First-principles data

Calculations on one impact of a neutral 5 eV O atom on clean β-Si₃N₄ (0001) surface after reconstruction (normal incidence, aimed 0.1 Å from the highest Si atom, along a line passing 0.10 Å from Si 0.6 Å below the top and 1.66 Å from N at the top, slab at 0 K, depths measured down from the host's highest atom, negative above it) with r2SCAN molecular dynamics (remark: the total energy wasn't well conserved; one trajectory, not a mean) yield a lattice kinetic energy of the slab at time 54.3 fs of 1.99 eV, a lattice kinetic energy of the slab at time 71.3 fs of 3.15 eV, a lattice kinetic energy of the slab at time 102.8 fs of 3.01 eV, a lattice kinetic energy of the slab at time 124.3 fs of 2.64 eV, a lattice kinetic energy of the slab at time 186.3 fs of 2.91 eV and a lattice kinetic energy of the slab at time 228.4 fs of 2.65 eV.